DFT results

At the DFT (r2SCAN) level, ZrPt6Ga [P4/mmm] shows an imaginary dielectric function ε2 (interband only) at 0.5 eV of 16, an imaginary dielectric function ε2 (interband only) at 0.75 eV of 24, an imaginary dielectric function ε2 (interband only) at 1 eV of 23, an imaginary dielectric function ε2 (interband only) at 1.25 eV of 25, an imaginary dielectric function ε2 (interband only) at 1.5 eV of 36 and an imaginary dielectric function ε2 (interband only) at 2 eV of 28.

At the DFT (r2SCAN) level, Cu1 Ge2 Ni3 [Imma] shows an imaginary dielectric function ε2 (interband only) at 3 eV of 9.1 and an imaginary dielectric function ε2 (interband only) at 5 eV of 12.

According to DFT (r2SCAN), La3FeGa3Ge2 [P-62m] has a Ge 4p electron count per atom (filled states) of 2.8 and an occupied Ge 4p band center relative to the Fermi level of -2.00 eV.

At the DFT (r2SCAN) level, Co1 Ni1 Sn1 Zr1 [F-43m] shows a net magnetic moment μ of 0.00 μB per atom.

At the r²SCAN+U level, Fe1 O6 V2 [P21/c] shows a conduction-band effective mass of 12.00 mₑ.

At the r²SCAN+rVV10 level, Ag1 Cd1 In1 Se3 [Cm] shows a ⟨q_Bader⟩(Ag) of 0.32 e, a ⟨q_Bader⟩(Cd) of 0.81 e, a ⟨q_Bader⟩(In) of 1.14 e and a ⟨q_Bader⟩(Se) of -0.76 e.

According to r²SCAN+rVV10, B1 Br12 Sc7 [R-3] has a hole effective mass in the ab plane of 15 mₑ and a mh* along c of 1.4 mₑ.

According to DFT (r2SCAN), Mn2 Mo1 Nb3 [P4/mmm] has a volume dependence of the magnetic moment, ∂ln m/∂ln V of 2.79 and a bulk modulus of 139 GPa.